Calculated properties

O6 Pb2 Sr1 W1 in I4/m | r2SCANh | magnetic moment per atom 0.00 μB per atom
Au1 Gd1 La1 in Pnma | r²SCAN | largest site-resolved magnetic moment 7.19 μB | magnetisation μ0M 0.00 T | spin polarization ratio at the Fermi energy (absolute value) 0.0 % | FM stabilisation energy against the most favourable competing order -33 meV per magnetic atom
Ag1 O2 in Pa-3 | GGA-PBE | enthalpy of formation 0.05 eV atom⁻¹
RbNdBeO3 in P63/mmc | r²SCAN | enthalpy of formation -2.78 eV atom⁻¹
Ca1 Cd1 Na1 Pt2 in Imm2 | r²SCAN | atomic volume 21.6 A^3/atom
Cl3 Mo1 Rb1 in C2/c | r2SCAN+U+rVV10 | magnetic moment per atom 0.00 μB per atom
H1 O5 S1 V1 in C2/c | GGA-PBE | enthalpy of formation -1.55 eV atom⁻¹
As1 Na1 S1 Se1 in Cc | rev-vdW-DF2 | density 3.57 g/cm³ | E_compound − E_competing phases -17 meV per atom
B2 Be2 O5 in Ccc2 | DD-r2SCANH | calculated band gap Eg 11.05 eV
C2 Nb1 Ti1 in R-3m | r²SCAN | magnetic moment per atom 0.00 μB per atom
La1 N3 Ta1 in Pbam | r²SCAN | enthalpy of formation -1.36 eV atom⁻¹
Cd3 Po1 Te3 Tl2 in P21/m | r2SCAN+rVV10 | magnetic moment per atom 0.00 μB per atom
Cu1 Ga5 Te8 in P-42m | HSE | calculated smallest valence-to-conduction band separation at the same k-point 1.00 eV
Ac2 Ni1 O5 Zn1 in Ima2 | r2SCAN+U | atomic volume 14.4 A^3/atom
F6 Mn1 Pd2 in Pbca | r2SCAN+U | density 5.69 g/cm³ | E_compound − E_competing phases 11 meV per atom
Hf1 Mn3 Pd1 Rh3 in R3m | r²SCAN | calculated band gap Eg 0.00 eV
Cs1 H1 O1 in Cmc21 | HSE | calculated band gap Eg 5.43 eV
Eu2OsH6 in I4/mmm | r²SCAN | atomic volume 13.4 A^3/atom
Fe4 Ni11 S16 in P3m1 | r²SCAN | enthalpy of formation -0.48 eV atom⁻¹
Cu1 O2 Rb2 in Immm | r²SCAN | density 3.92 g/cm³ | energy of cohesion 3.33 eV atom⁻¹
Br6 Fe2 Li1 in Pnnm | r2SCAN+U+rVV10 | enthalpy of formation -0.91 eV atom⁻¹
Al1 Au1 Li1 Mn1 in F-43m | r²SCAN | largest site-resolved magnetic moment 4.06 μB | magnetisation μ0M 0.82 T | spin polarization ratio at the Fermi energy (absolute value) 38 % | FM stabilisation energy against the most favourable competing order 67 meV per magnetic atom
Bi1 Cs2 O6 Ta1 in Fm-3m | r2SCAN+rVV10 | atomic volume 14.7 A^3/atom
Al5 K2 O16 Sb3 in P1 | r²SCAN | density 4.75 g/cm³ | E_compound − E_competing phases 11 meV per atom | energy of cohesion 5.28 eV atom⁻¹